Within CHGNet 0.3.0+D3(BJ) (machine-learned potential), sphalerite-type cadmium(II) telluride (biaxially strained by +2% in the (111) plane, cell otherwise fixed) is found to have a lowest zone-centre optic mode frequency (negative when imaginary) of 105.1 1/cm.